Q: What does r2SCAN give for an O atom (bonded to 3 In and 1 Zn; 3.74 Å from the defect) at an O vacancy holding two H (charge 0; as two H on metals; the missing O was bonded to 2 In and 1 Ga; nearest metals In at 1.8 Å, In at 2.1 Å, Ga at 2.9 Å, In at 3.2 Å and In at 3.5 Å) in amorphous In-Ga-Zn oxide (In:Ga:Zn = 10:1:1) (remark: such values missed their lab check; a learned potential made the glass)?
A: The ¹⁷O C_Q is 2.40 MHz and the ηQ is 0.31.